DFT results

La₄Sb₂PS (P2/m), 121Sb Mössbauer spectroscopy
functional: r2SCAN+rVV10
mean isomer shift δ with respect to InSb: 1.08 mm/s

HfTi2InN (P4/mmm)
functional: r2SCAN meta-GGA
magnitude of m_s(Ti) with SOC: 0.39 μB